Calculated properties

bare Mo(110) vs. a-SiO2 (4.1 OH/nm²), initial uptake of bis(cyclopentadienyl)dihydridomolybdenum after the inhibitor acetylacetone (enol) (100 Pa; a layer with a one-molecule gap in each cell wherever it stays), P_prec = 10 Pa | transition-state theory on optB88-vdW//r2SCAN+rVV10 (no better than guessing on published processes) (remark: r2SCAN+rVV10 missed its lab check on sticking probabilities; first steps on ideal surfaces, not a film's selectivity; one patch of a glass that a learned potential made; the limits are for a further step that takes 1 s or no time; the slab has a lower form; this approach missed its lab check on selectivity; uptake on Mo(110) may be too high; uptake on SiO2 may be too high) | log10 uptake-rate ratio, Mo(110) over SiO2, at 150 °C (lower bound) -18.5 | log10 uptake-rate ratio, Mo(110) over SiO2, at 250 °C (lower bound) -14.8 | upper limit of the common logarithm of the uptake rate on Mo(110) divided by that on SiO2, 150 °C -15.6 | upper limit of the common logarithm of the uptake rate on Mo(110) divided by that on SiO2, 250 °C -12.7